r2SCAN gives the Ca-Al compound CaAl4 (#139) a volume of 21 Å³ per atom.
r2SCAN+rVV10 predicts that ordered Mg0.5Cd0.5Se (#33) has a volume of 27 Å³ per atom.
r2SCAN+rVV10 gives MgZn2Te2Se (Cmc21) a volume of 28 Å³ per atom.
r2SCAN predicts that FeSeTe (#198) has a volume of 22 Å³ per atom.